First-principles data

Compound & Symmetry & Case & Method & Result \\
\hline
TiCoCuAl & F-43m & W substituting for Ti, 1 in 8 & r2SCAN meta-GGA & length of lattice vector a 5.881 angstrom; mean dopant–neighbour distance over the 8 closest atoms 2.534 angstrom; change in average atomic volume 0.087 % \\
CdIn2SeTe3 & P1 & - & r2SCAN meta-GGA & length of lattice vector a 6.259 angstrom; unit cell dimension b 6.284 angstrom; lattice parameter c 7.561 angstrom \\